Relaxed structures from a DFT study of Sc on Al's site next to interstitial N in AlN (P63mc)

They can include metastable forms, forms that only their symmetry keeps from distorting, and reference structures, such as a clean host or a free molecule. Many lattices were held, and may come from another functional. Learned potentials proposed many of the starting structures, and made any amorphous part.

A supercell with the defect (35 Al, 37 N and 1 Sc atoms, net moment 1 μB), relaxed in r2SCAN:
73
Lattice="-7.7678 -2.6908 -4.9789 7.7678 2.6908 -4.9789 4.6607 -8.0725 4.9789" pbc="T T T"
N 1.598 -0.898 -8.073
N -1.364 -0.793 -8.144
Al 0.05 -1.785 -7.468
N -2.596 -2.276 -5.707
N -1.478 -4.606 -5.563
N 1.559 -4.498 -5.575
N 4.648 -4.468 -5.569
N 0.068 -1.787 -5.563
N 3.103 -1.813 -5.586
N 4.672 0.898 -5.505
Al 1.55 -6.286 -4.975
Al 4.63 -6.26 -4.981
Al 0.009 -3.599 -4.991
Al 3.092 -3.597 -4.973
Al 1.593 -0.891 -4.97
Al 4.66 -0.945 -5.016
Al -1.444 -0.846 -4.952
Al 6.281 1.825 -5.024
Al -3.028 -3.838 -4.895
N 4.658 -1.105 -3.168
N -4.668 -6.288 -3.088
N -1.579 -6.26 -3.078
N 1.541 -6.299 -3.072
N 4.674 -6.248 -3.09
N 0.005 -3.59 -3.093
N 3.084 -3.627 -3.076
N 6.221 -3.608 -3.081
N -1.557 -0.904 -3.072
N 1.569 -0.89 -3.069
N 7.765 -0.893 -3.073
N 7.757 -6.279 -3.038
N -3.103 -3.604 -3.041
Sc 4.688 0.91 -2.693
Al -3.116 -7.173 -2.488
Al -0.039 -7.165 -2.474
Al 6.194 -7.189 -2.492
Al 3.132 -7.145 -2.49
Al -4.662 -4.505 -2.486
Al -1.531 -4.486 -2.481
Al 1.541 -4.505 -2.49
Al 4.665 -4.476 -2.489
Al 7.767 -4.471 -2.482
Al -3.11 -1.801 -2.472
Al 0.02 -1.804 -2.502
Al 3.109 -1.842 -2.496
Al 6.22 -1.827 -2.476
Al 9.317 -1.801 -2.492
N 1.366 -9.19 -0.736
N -1.571 -9.846 -0.583
N 6.198 -7.189 -0.61
N -0.081 -7.056 -0.583
N 3.136 -7.138 -0.589
N -1.539 -4.45 -0.609
N 1.549 -4.486 -0.593
N 4.67 -4.487 -0.587
N 7.792 -4.497 -0.61
N 10.868 -4.466 -0.618
N 0.04 -1.793 -0.618
N 3.129 -1.815 -0.587
Al 1.538 -6.279 -0.012
Al 4.674 -6.264 0.009
Al 7.727 -6.266 -0.041
Al -1.602 -6.21 0.013
Al 6.249 -3.654 0.016
Al 0.008 -3.577 0.003
Al 3.1 -3.618 -0.003
Al 1.583 -0.889 -0.004
Al -0.19 -8.781 0.09
N 7.583 -6.186 1.806
N 1.539 -6.28 1.884
N 4.622 -6.276 1.901
Al 3.083 -7.164 2.477
Al 6.174 -7.157 2.485

A supercell with the defect (35 Al, 37 N and 1 Sc atoms, net moment 1 μB), relaxed in HSE06:
73
Lattice="-7.7678 -2.6908 -4.9789 7.7678 2.6908 -4.9789 4.6607 -8.0725 4.9789" pbc="T T T"
N 1.598 -0.898 -8.073
N -1.364 -0.793 -8.144
Al 0.051 -1.784 -7.468
N -2.605 -2.274 -5.71
N -1.478 -4.605 -5.562
N 1.559 -4.498 -5.574
N 4.648 -4.468 -5.569
N 0.069 -1.787 -5.562
N 3.104 -1.813 -5.586
N 4.672 0.898 -5.505
Al 1.55 -6.286 -4.975
Al 4.629 -6.26 -4.981
Al 0.009 -3.599 -4.991
Al 3.093 -3.596 -4.973
Al 1.595 -0.892 -4.97
Al 4.661 -0.945 -5.017
Al -1.437 -0.842 -4.953
Al 6.282 1.826 -5.025
Al -3.028 -3.839 -4.893
N 4.657 -1.1 -3.168
N -4.668 -6.288 -3.088
N -1.578 -6.26 -3.077
N 1.541 -6.299 -3.072
N 4.674 -6.247 -3.09
N 0.005 -3.59 -3.093
N 3.085 -3.627 -3.076
N 6.221 -3.607 -3.081
N -1.557 -0.904 -3.075
N 1.57 -0.89 -3.068
N 7.765 -0.892 -3.072
N 7.757 -6.278 -3.035
N -3.102 -3.603 -3.04
Sc 4.69 0.911 -2.694
Al -3.116 -7.172 -2.488
Al -0.039 -7.167 -2.474
Al 6.193 -7.189 -2.492
Al 3.133 -7.145 -2.49
Al -4.662 -4.505 -2.486
Al -1.53 -4.487 -2.481
Al 1.541 -4.505 -2.49
Al 4.666 -4.475 -2.489
Al 7.767 -4.47 -2.481
Al -3.11 -1.801 -2.471
Al 0.02 -1.804 -2.503
Al 3.109 -1.842 -2.496
Al 6.219 -1.825 -2.476
Al 9.317 -1.801 -2.492
N 1.359 -9.202 -0.739
N -1.573 -9.847 -0.582
N 6.197 -7.19 -0.61
N -0.08 -7.059 -0.582
N 3.136 -7.139 -0.588
N -1.538 -4.451 -0.609
N 1.549 -4.487 -0.593
N 4.67 -4.486 -0.587
N 7.792 -4.497 -0.609
N 10.867 -4.465 -0.619
N 0.04 -1.794 -0.619
N 3.129 -1.815 -0.586
Al 1.538 -6.28 -0.012
Al 4.674 -6.263 0.008
Al 7.726 -6.266 -0.042
Al -1.601 -6.21 0.013
Al 6.25 -3.654 0.016
Al 0.008 -3.577 0.003
Al 3.099 -3.618 -0.003
Al 1.582 -0.889 -0.004
Al -0.193 -8.782 0.093
N 7.587 -6.189 1.806
N 1.539 -6.28 1.884
N 4.622 -6.275 1.901
Al 3.083 -7.163 2.476
Al 6.173 -7.156 2.485

A supercell with the defect (35 Al, 37 N and 1 Sc atoms, net moment 1 μB), relaxed in PBEsol:
73
Lattice="-7.7678 -2.6908 -4.9789 7.7678 2.6908 -4.9789 4.6607 -8.0725 4.9789" pbc="T T T"
N 1.595 -0.9 -8.072
N -1.367 -0.794 -8.146
Al 0.046 -1.787 -7.466
N -2.591 -2.275 -5.727
N -1.477 -4.606 -5.561
N 1.558 -4.497 -5.574
N 4.648 -4.468 -5.567
N 0.068 -1.787 -5.561
N 3.102 -1.814 -5.585
N 4.673 0.898 -5.503
Al 1.55 -6.285 -4.974
Al 4.63 -6.261 -4.98
Al 0.007 -3.598 -4.991
Al 3.092 -3.596 -4.971
Al 1.595 -0.89 -4.968
Al 4.66 -0.944 -5.018
Al -1.445 -0.844 -4.952
Al 6.281 1.825 -5.027
Al -3.029 -3.835 -4.895
N 4.655 -1.1 -3.168
N -4.668 -6.289 -3.087
N -1.577 -6.262 -3.075
N 1.54 -6.299 -3.071
N 4.672 -6.248 -3.089
N 0.005 -3.59 -3.094
N 3.083 -3.627 -3.074
N 6.22 -3.606 -3.079
N -1.56 -0.905 -3.071
N 1.568 -0.89 -3.067
N 7.765 -0.893 -3.071
N 7.759 -6.282 -3.036
N -3.103 -3.601 -3.039
Sc 4.69 0.911 -2.707
Al -3.115 -7.173 -2.487
Al -0.036 -7.17 -2.471
Al 6.191 -7.191 -2.494
Al 3.129 -7.147 -2.488
Al -4.663 -4.506 -2.487
Al -1.53 -4.487 -2.483
Al 1.539 -4.505 -2.489
Al 4.665 -4.474 -2.488
Al 7.767 -4.47 -2.484
Al -3.11 -1.801 -2.468
Al 0.018 -1.805 -2.504
Al 3.107 -1.84 -2.494
Al 6.218 -1.821 -2.473
Al 9.317 -1.802 -2.492
N 1.376 -9.183 -0.754
N -1.57 -9.849 -0.581
N 6.197 -7.19 -0.611
N -0.08 -7.056 -0.582
N 3.137 -7.135 -0.587
N 1.549 -4.486 -0.592
N 4.67 -4.485 -0.586
N 7.794 -4.498 -0.61
N 10.867 -4.465 -0.618
N -1.538 -4.449 -0.609
N 0.04 -1.795 -0.619
N 3.127 -1.813 -0.586
Al 1.538 -6.28 -0.012
Al 4.678 -6.263 0.011
Al 7.727 -6.268 -0.044
Al -1.604 -6.208 0.015
Al 6.251 -3.656 0.018
Al 0.008 -3.577 0.005
Al 3.1 -3.618 -0.003
Al 1.58 -0.89 -0.003
Al -0.185 -8.784 0.089
N 7.588 -6.191 1.806
N 1.539 -6.28 1.883
N 4.623 -6.276 1.903
Al 3.082 -7.164 2.476
Al 6.175 -7.159 2.488

A supercell with the defect (35 Al, 37 N and 1 Sc atoms, net moment 1 μB), relaxed in RPBE:
73
Lattice="-7.7678 -2.6908 -4.9789 7.7678 2.6908 -4.9789 4.6607 -8.0725 4.9789" pbc="T T T"
N 1.598 -0.899 -8.073
N -1.361 -0.791 -8.148
Al 0.049 -1.786 -7.466
N -2.589 -2.279 -5.719
N -1.476 -4.609 -5.561
N 1.558 -4.498 -5.574
N 4.647 -4.468 -5.568
N 0.07 -1.787 -5.561
N 3.102 -1.814 -5.586
N 4.674 0.898 -5.503
Al 1.55 -6.285 -4.974
Al 4.63 -6.261 -4.981
Al 0.007 -3.598 -4.992
Al 3.091 -3.597 -4.971
Al 1.596 -0.89 -4.967
Al 4.66 -0.945 -5.02
Al -1.442 -0.842 -4.952
Al 6.283 1.826 -5.03
Al -3.03 -3.84 -4.892
N 4.655 -1.105 -3.17
N -4.668 -6.289 -3.088
N -1.579 -6.26 -3.075
N 1.54 -6.301 -3.07
N 4.674 -6.246 -3.089
N 0.005 -3.589 -3.094
N 3.082 -3.629 -3.074
N 6.221 -3.607 -3.079
N -1.559 -0.905 -3.071
N 1.57 -0.889 -3.067
N 7.764 -0.892 -3.07
N 7.759 -6.282 -3.034
N -3.103 -3.601 -3.037
Sc 4.69 0.911 -2.707
Al -3.116 -7.173 -2.487
Al -0.038 -7.169 -2.471
Al 6.191 -7.191 -2.495
Al 3.131 -7.145 -2.489
Al -4.663 -4.507 -2.487
Al -1.53 -4.486 -2.483
Al 1.538 -4.506 -2.489
Al 4.665 -4.473 -2.488
Al 7.767 -4.471 -2.484
Al -3.109 -1.801 -2.468
Al 0.019 -1.805 -2.505
Al 3.107 -1.842 -2.494
Al 6.219 -1.823 -2.473
Al 9.316 -1.802 -2.492
N 1.372 -9.18 -0.747
N -1.57 -9.85 -0.581
N 6.197 -7.191 -0.611
N -0.083 -7.053 -0.582
N 3.138 -7.134 -0.587
N 1.548 -4.486 -0.592
N 4.67 -4.485 -0.586
N 7.794 -4.498 -0.611
N 10.867 -4.464 -0.619
N -1.537 -4.448 -0.61
N 0.042 -1.795 -0.62
N 3.127 -1.813 -0.586
Al 1.538 -6.281 -0.013
Al 4.678 -6.262 0.011
Al 7.727 -6.268 -0.046
Al -1.606 -6.207 0.015
Al 6.251 -3.658 0.018
Al 0.008 -3.577 0.005
Al 3.099 -3.618 -0.003
Al 1.581 -0.89 -0.004
Al -0.191 -8.782 0.093
N 7.583 -6.189 1.805
N 1.539 -6.28 1.882
N 4.622 -6.276 1.903
Al 3.081 -7.164 2.475
Al 6.173 -7.159 2.488
